Calculated properties

Crystal; Space group; Theory; Result
triclinic C14H18Cl2N2O2; P-1, #2; r2SCAN+rVV10; "field gradient Vzz (O) 17.2 ×10²¹ V/m²; field gradient's asymmetry (O) 0.68; quadrupole coupling size (O) 10.7 MHz; highest NQR line (O) 2.98 MHz; field gradient Vzz (N) 2.63 ×10²¹ V/m²; field gradient's asymmetry (N) 0.23"
Ca2LaAgSe4; P2/m; r2SCAN+rVV10; "gap slope with pressure -52.8 meV/GPa; calculated gap slope with log volume 3.00 eV; calculated least direct gap slope with log volume 2.39 eV; hydrostatic bulk modulus 56.9 GPa"
orthorhombic UMnSe3; Cmcm, #63; r2SCAN; "elastic constant (C11) 139 GPa; elastic constant (C12) 42.1 GPa; elastic constant (C13) 53.5 GPa; elastic constant (C22) 90.6 GPa; elastic constant (C23) 53.8 GPa; elastic constant (C33) 129 GPa"
tetragonal AlIn8Ca2; P4/mmm, #123; r2SCAN; "mean Bader charge (Ca) 1.31 e; mean Bader charge (In) -0.39 e; mean Bader charge (Al) 0.48 e"
rhombohedral SnCr3Na3S8; R-3m, #166; r2SCAN; "quadrupole coupling size (Cr) 1.92 MHz; highest NQR line (Cr) 0.981 MHz; field gradient Vzz (Sn) 0.90 ×10²¹ V/m²; field gradient's asymmetry (Sn) 0.36"
hexagonal AuRhZr; P6_3/mmc, #194; r2SCAN; energy of formation -0.7 eV/atom
tetragonal CuSr2O2F2; I4/mmm, #139; HSE06; sizes of the largest moments within atomic spheres (Cu) 0.67 μB
tetragonal Pd2RuNb; P4/mmm, #123; r2SCAN; "interband ε2 (0.5 eV) 33; interband ε2 (0.75 eV) 42; interband ε2 (1 eV) 42; interband ε2 (1.25 eV) 51; interband ε2 (1.5 eV) 65; interband ε2 (2 eV) 44"